Within PBEsol, Ag$_{2}$AuSn (Pmm2) (constrained to the Ag$_{2}$CuSn lattice) is found to have a mean nearest-neighbour distance of 2.842 Å and an Au-site bond length averaged over the 12 nearest neighbours of 2.875 Å.
Within PBEsol, Tl$_{2}$TaNbO$_{6}$ (P4/mmm) (uniaxial [110] strain of +3%, laterally clamped) is found to have a mean nearest-neighbour distance of 2.197 Å, a minimum first-shell distance around O of 2.016 Å and a longest O bond length in the first coordination shell of 2.048 Å.